Computed values

Calculations on KLiSeF6 (P312) with DFT (r2SCAN) yield a ΔH_f of -2.36 eV atom⁻¹. Calculations on Ca2Nb3O8 (C2/m) with DFT (r2SCAN) yield a ΔH_f of -2.98 eV atom⁻¹. With DFT (r2SCAN), we obtain for Rh2CrGa (P4/mmm) a ΔH_f of -0.48 eV atom⁻¹. Calculations on Ba2GeSbTe5 (Cmc2_1) with r2SCAN+rVV10 yield a ΔH_f of -1.00 eV atom⁻¹. With r2SCAN+rVV10, we obtain for PmAcS3 (Pnma) a ΔH_f of -2.50 eV atom⁻¹. Calculations on Li2BrCl (P-4m2) with DFT (r2SCAN) yield a ΔH_f of -1.90 eV atom⁻¹. Calculations on CaCo4P2 (P42/mnm) with DFT (r2SCAN) yield a ΔH_f of -0.52 eV atom⁻¹. With DFT (r2SCAN), we obtain for La2Cd3Sn3 (Pmmm) a ΔH_f of -0.51 eV atom⁻¹. Calculations on YNi2Sn3 (I4/mmm) with DFT (r2SCAN) yield a ΔH_f of -0.44 eV atom⁻¹. With DFT (r2SCAN), we obtain for Li3BiO3 (P-1) a ΔH_f of -1.79 eV atom⁻¹. With r2SCAN+rVV10, we obtain for K8PaO6 (R-3) a ΔH_f of -1.94 eV atom⁻¹. With DFT (r2SCAN), we obtain for YSn4 (Imma) a ΔH_f of -0.28 eV atom⁻¹.